| Compound | Symmetry | Case | experiment | Method | Remark | Result |
|---|---|---|---|---|---|---|
| Li2SrSe2 | P-3m1, No. 164 | (11-20) face, film 8.6 angstroms in thickness | - | SG4 | - | calculated band-gap energy 2.76 eV |
| WRu4Al3 | I4/mmm, No. 139 | (100) face, film 10.6 angstroms in thickness | - | HISS | - | work function Φ 4.80 eV |
| RbTlCdSe2 | C2/m, No. 12 | - | - | GGA-PBEsol | - | bulk modulus K 13 GPa |
| Mg3N2 | Ia-3, No. 206 | substitutional Br on the N site (site 2 of 2), 1-in-16 replacement | undoped Mg3N2 (anti-bixbyite, Ia-3): band gap = 2.8 eV | DD-r²SCANH | doubtful: the moment doesn't fit the electron count, so bands are partly filled on this k-mesh | calculated width of the largest electronic gap close to EF 1.728 eV; calculated HOMO-LUMO energy gap ΔEHL 0.000 eV; total spin moment per cell 1.5 μ_B; largest local magnetic moment (spin contribution) 0.053 μ_B |
| Co2Cu2Ni | C2/m, No. 12 | - | - | MS-PBEl | - | total magnetic moment per atom 0.85 μB/atom |
| Sc3GaN | Pm-3m, No. 221 | neutral N vacancy defect, supercell of 35 atoms | - | BEEF-vdW | - | N(E) within ~0.4 eV of EF 0.586 states/eV per atom |
| SrAu2SnSeS3 | P1, No. 1 | - | - | GGA-PBEsol | - | harmonic mean of the directional hole effective masses 0.528 m_0 |
| TiTaIn2 | P4/mmm, No. 123 | - | - | GGA-PBEsol | - | elastic stiffness constant C13 95.78 GPa; elastic stiffness constant C33 183.4 GPa; elastic stiffness constant C44 86.09 GPa; ν_VRH 0.299; longitudinal sound speed in the polycrystalline material 4.543 km s⁻¹; isotropic aggregate VS 2.430 km s⁻¹ |